Calculated properties

formula, space group, system, method, result
ordered OsGa0.5Al1.5, C2, -, DFT-r2SCAN, theoretical band gap 0.57 eV
calcite-type AlBO3, -, -, DFT-HSE06, "electronic permittivity 3.01; lowest optical vibration at Γ 319 cm⁻¹; highest vibration at Γ, with the longitudinal shift 1472 cm⁻¹"
Hf8Cd8O, Pmm2, no spin, DFT-r2SCAN, theoretical band gap 0.00 eV
Pb2LuTaO6, P21/c, -, DFT-HSE06, theoretical least direct gap 3.86 eV; theoretical band gap with spin-orbit coupling 3.57 eV
Ru2ZnSn, P63/mmc, (21-30) surface plane, r2SCAN+rVV10, surface energy 1.80 J/m2
Na4Pt7Ga6, Im-3m, (100) surface plane, DFT-r2SCAN, surface energy 0.99 J/m2
MnV2S3, P63/mcm, -, DFT-r2SCAN, theoretical band gap 1.35 eV
SrLaCuGaO5, Cm, -, DFT-r2SCAN, theoretical least direct gap 1.17 eV
Hf16NiAg8Te7, P4mm, "(001) surface plane, slab: large", DFT-r2SCAN, adsorption energy of H by r2SCAN -0.46 eV; adsorption energy of Cl by r2SCAN -1.79 eV; adsorption energy of H less that of Cl by r2SCAN 1.33 eV
Mg11Ga18S36, P1, -, DFT-r2SCAN, Young's modulus 49 GPa
InGaO2, R-3m, -, DFT-r2SCAN, net magnetic moment 0.00 μB/atom
BiAs3O6, P212121, -, r2SCAN+rVV10, shear modulus 18 GPa; Young's modulus 46 GPa
La4C9, R3c, -, DFT-r2SCAN, elongation of the equilibrium shape 1
Lu2MgHfAs4, I4/mmm, -, DFT-r2SCAN, density 8.13 g/cm³; energy above competing phases 27 meV/atom; cohesive energy 4.81 eV/atom; states at Fermi level 0.07 per eV per atom
GaReO5, I-4, -, DFT-r2SCAN, volume 13.4 Å³/atom
LiBaSb, P63/mmc, -, DFT-r2SCAN, net magnetic moment 0.00 μB/atom